Computed values

| formula | system | functional | remark | result |
|---|---|---|---|---|
| amorphous In-Zn-O with In:Zn = 2:1 | In atom (bonded to 6 O; 3.37 Å from the defect) at an O vacancy (charge +2; the missing O was bonded to 3 In; nearest metals In at 2.0 Å, In at 2.0 Å, In at 2.2 Å, In at 3.4 Å and In at 3.4 Å) | HSE06 on r2SCAN geometries | such values missed their lab check, which had only other elements; a learned potential made the glass | ¹¹⁵In NMR quadrupolar coupling parameter C_Q 258 MHz |
| amorphous In-Zn-O with In:Zn = 5:1 | In atom (bonded to 5 O; 3.64 Å from the defect) at interstitial H (charge -1; as a hydroxyl; nearest metals Zn at 2.4 Å, In at 2.6 Å, In at 2.6 Å, In at 2.7 Å and In at 2.9 Å) | DFT-r2SCAN | such values missed their lab check, which had only other elements; a learned potential made the glass; metals trap two of the electrons, and in HSE06 such forms are almost never as stable as charge +1; includes a lasting rearrangement of the glass | ¹¹⁵In NMR quadrupolar coupling parameter C_Q 124 MHz; EFG asymmetry parameter η 0.66 |
| amorphous In-Ga-Zn oxide (In:Ga:Zn = 3:2:1) | In atom (bonded to 6 O; 3.71 Å from the defect) at interstitial H (charge -1; as H on metal; nearest metals Ga at 1.6 Å, Ga at 2.9 Å, In at 3.0 Å, Zn at 3.5 Å and Ga at 3.5 Å) | LAK on r2SCAN geometries | such values missed their lab check, which had only other elements; a learned potential made the glass; usually not the lowest form at this charge | ¹¹⁵In NMR quadrupolar coupling parameter C_Q 188 MHz |